r²SCAN+rVV10 run on TcN in F-43m finished: volume = 11.7 Å^3/atom